With HSE06, we obtain for monoclinic (P21/c) ZrO2 with Y on 6.25% of the cation sites and Mo on 3.12% of the cation sites (stress-free, one quasi-random Zr29Y2MoO64 cell) (remark: not checked against measurements) a smallest pseudocubic lattice constant of 5.162 angstrom, an intermediate pseudocubic lattice parameter of 5.203 angstrom and a longest edge of the pseudocubic cell of 5.342 angstrom.